Computed values

| crystal | system | functional | remark | net Co growth per cycle (100 °C) [atoms/nm²] | net Si growth per cycle (100 °C) [atoms/nm²] | net Co growth per cycle (200 °C) [atoms/nm²] | net Si growth per cycle (200 °C) [atoms/nm²] | net Co growth per cycle (300 °C) [atoms/nm²] | net Si growth per cycle (300 °C) [atoms/nm²] |
|---|---|---|---|---|---|---|---|---|---|
| thermal ALD of CoSi₂ on Si-terminated CoSi₂(111) using Co(acac)2 followed by Si₃H₈ | doses: 10 Pa for 2 s then 100 Pa for 10 s, with 5 s purges, acac: acetylacetonate | a mean-field microkinetic model on rev-vdW-DF2 (worse than guessing on published processes) | this model missed its lab check; growth from the precursor alone may be false; the model has no sink for the precursor's carbon, so any that stays limits growth; saturation is unsure, as dense layers rebuild the surface; no growth of CoSi2, with solid SiO2 favoured; that may be false, as this functional puts deposition too far uphill | 0.00 | 0.00 | 0.00 | 0.00 | 0.00 | 0.00 |